DFT results

## initially bare amorphous Al2O3, after adsorbing 0.9 HBr per nm², 1.11 nm² cell
r²SCAN+rVV10 results
remark: a rebuilt layer, which a real surface needn't reach; from a provisional projection; one patch of a glass that a learned potential made
mean ICOHP for H-O pairs where the added H binds to 1 O: -9.24 eV
mean ICOBI per H–O bond, added H with 1 O neighbours: 0.80